Computed values

tetragonal Al2InP3 in I-4m2, no. 119, at 6 GPa by r²SCAN+rVV10 → calculated band gap 1.72 eV